Calculated properties

r2SCAN on r2SCAN+rVV10 geometries run on hydroxylated m-HfO2(-111) termination (per nm²: 2.3 terminal OH, 2.3 μ-OH, 2.3 H2O), surface Hf atom (bonded to 6 O, and to N of the adsorbate; 1.9 Å below the adsorbate-free surface's top heavy atom) beside intact adsorbed pyridine, coverage 0.76 × 10¹⁴ cm⁻² finished: initial-state Bader charge of Hf (no core hole) = 2.66 e, Bader charge on core-ionised Hf, counting the hole's positive charge = 2.80 e